First-principles data

optB88-vdW//rev-vdW-DF2 run on the reaction CH3CO* → CH3* + CO* on Ir(100) (remark: not checked against measurements) finished: reaction energy with each species adsorbed separately = -0.42 eV
rev-vdW-DF2 run on reaction Al(CH3)2(Cp)* → Al(CH3)(Cp)* + CH3* on Al-terminated Ni2Al3(10-11) (remark: this method puts whole depositions too far uphill; an adsorbate's ring lies on the surface, and has nearly left its metal) finished: reaction energy with each species adsorbed separately = -0.13 eV